Simulation summary

1. Cs3SmHo2S6 (C2/m): r2SCAN+rVV10 Ho–S nearest-neighbor distance 2.75 Å, Sm–S nearest-neighbor distance 2.81 Å, Cs–S nearest-neighbor distance 3.43 Å
2. Rh<sub>2</sub>ZnIn (P4/mmm): DFT-r2SCAN real part of the dielectric function at 633 nm -0.44, ε<sub>2</sub> at 633 nm 20
3. C20H30Cl2MnN8O4 (P-1): r2SCAN+rVV10 magnitude of the Cl quadrupole coupling constant 7.71 MHz, position of the highest-frequency peak in the chlorine NQR spectrum 4.19 MHz
4. YNiSi<sub>3</sub> (I4mm): DFT-r2SCAN Im ε<sub>inter</sub> at ħω = 0.5 eV 59, Im ε<sub>inter</sub> at ħω = 0.75 eV 42, Im ε<sub>inter</sub> at ħω = 1 eV 38, Im ε<sub>inter</sub> at ħω = 1.25 eV 30, Im ε<sub>inter</sub> at ħω = 1.5 eV 28, Im ε<sub>inter</sub> at ħω = 2 eV 25
5. Sc5Ru4Au (P4/mmm), 99Ru Mössbauer spectrum: DFT-r2SCAN site-averaged isomer shift δ<sub>IS</sub> (rel. to Ru metal) -0.12 mm/s
6. Sr<sub>2</sub>Zn<sub>4</sub>GaSn<sub>3</sub> (P-4m2): DFT-r2SCAN resistivity × MFP, worst axis 93.0 ×10⁻¹⁶ Ω m²
7. La<sub>5</sub>IrS<sub>4</sub> (I4/mmm): r2SCAN+rVV10 La–Ir nearest-neighbor distance 2.84 Å, La–S nearest-neighbor distance 2.94 Å
8. BiAlSbO<sub>6</sub> (P-31c): DFT-r2SCAN average QTAIM charge of Bi 2.31 e, average QTAIM charge of Al 2.59 e, average QTAIM charge of Sb 3.07 e, average QTAIM charge of O -1.33 e